low-density a-InGaZnO4 (ρ = 4.75 g/cm³), In atom (bonded to 5 O; 3.33 Å from the defect) at interstitial H (charge -1; as a hydroxyl; nearest metals Zn at 2.4 Å, In at 2.5 Å, Zn at 2.5 Å, Zn at 2.9 Å and Ga at 3.1 Å); r2SCAN (remark: such values missed their lab check, which had only other elements; a learned potential made the glass; metals trap two of the electrons, and in HSE06 such forms are almost never as stable as charge +1); ¹¹⁵In quadrupolar coupling constant C_Q: 216 MHz; quadrupole asymmetry parameter η: 0.79